Computed values

* TiTaNiCu2 [P4/nmm, No. 129], (110) biaxial strain, ε = -2.4%: BLYP volume per atom 14.0 Å3/atom
* Ca10N4SeS3 [P1, No. 1]: r2SCAN meta-GGA conduction-band effective mass 0.37 m0